We ran rev-vdW-DF2 on 1,3-CHD* on Ru(0001) precovered with 2.0 CH2CHCHCH2 nm⁻² (1.02 nm² cell, chd: 1,3-cyclohexadiene) and found that its adsorbate net charge from Bader charge analysis is -0.43 e, its ΔΦ_ads is -0.37 eV and its top harmonic vibrational frequency of the adsorbed species is 3039 cm-1.
When C2H5 adsorbed on PF3-precovered Mo(110) with 3.6 PF3 per nm² (supercell area of 1.12 nm²) is calculated with rev-vdW-DF2, the adsorbate net charge from Bader charge analysis is -0.39 e, the ΔΦ_ads is -0.17 eV and the top harmonic vibrational frequency of the adsorbed species is 3052 cm-1.
We ran rev-vdW-DF2 on IrO(CH2CHCH2)_ads on iridium (100) and found that its adsorbate net charge from Bader charge analysis is -0.44 e, its work function shift on adsorption at 1 adsorbate per 1.19 nm² is -0.64 eV and its top harmonic vibrational frequency of the adsorbed species is 3008 cm-1.
When SF6 adsorbed on the clean Al(111) surface (adsorbed as the whole molecule, 0.91 per square nanometre) is calculated with r2SCAN+rVV10 (remark: at best metastable, as a reacted form is lower in r2SCAN+rVV10; some Bader basins are ill defined), the Q_Bader(adsorbate), net is -0.05 e.